First-principles data

AlAs in F-43m, No. 216, biaxial tension, ε_xx = ε_yy, σ_zz = 0, z ⊥ (100)
functional: DFT-r2SCAN
d(Al–As) of the most stretched bond at biaxial strain ε = 22%: 2.661 angstrom
d(Al–As) of the most stretched bond at biaxial strain ε = 24%: 2.671 angstrom

In-site-doped In2O3 (Ia-3) with [Ta]/([Ta] + [In]) = 1.56% (4.8×10²⁰ cm⁻³), periodically repeated neutral dopants, site with 6 O neighbors and point symmetry 2, r2SCAN lattice constants of the pristine host, no SOC
functional: TASK on r2SCAN geometries
remark: not checked against measurements; another form is close in energy, and other methods may prefer it
Fermi level relative to the conduction band minimum: 1.097 eV

all-amorphous HfO2-on-InGa3Zn2O8 stack, In atom (bonded to 3 O at 2.04 to 2.13 Å and 1 N at 2.31 Å; bonded to the added N; 5.9 Å into the amorphous InGa3Zn2O8 from the other interface) at an O vacancy with added N (charge +1; 6.7 Å into the amorphous InGa3Zn2O8 from the interface) in a stack
functional: DFT-HSE06
remark: one small model of the interface; includes a wider rearrangement of the stack
ground-state intrinsic atomic orbital (IAO) charge on the indium atom: 1.20 e

Nb, interstitial He diffusion, path: the lowest for long-range travel
functional: DFT-PBEsol
remark: this method makes the host too soft in shear; an unconfirmed saddle; this method missed its lab check
activation energy for migration under hydrostatic strain, volume change -1.5%: 0.102 eV
activation energy for migration under hydrostatic strain, volume change +1.5%: 0.090 eV
activation energy for migration in the most favorable orientation, (110) biaxial strain of -2%: 0.096 eV
activation energy for migration in the most favorable orientation, (110) biaxial strain of +2%: 0.113 eV
migration energy at -1% strain under uniaxial stress along [100], most favorable orientation: 0.102 eV
migration energy at +1% strain under uniaxial stress along [100], most favorable orientation: 0.105 eV